Computed values

formula; space group; functional; remark; result
KYHf2O6; P4/mmm; MACE-MPA-0 (machine-learned potential); -; lowest optical phonon frequency at Γ (imaginary shown as negative) -154.2 cm⁻¹
SnVS2Se2; P-6m2; DFT (PBEsol); -; theoretical band gap Eg 0.00 eV
NaLi2Sb; Fm-3m; PBE+D4; -; lowest optical phonon frequency at Γ (imaginary shown as negative) 144.6 cm⁻¹
ZnSnO3 (zinc tin trioxide); C2/m; PBE+D3; doubtful: it includes the strain energy of another functional's geometry; heat of formation -1.58 eV/atom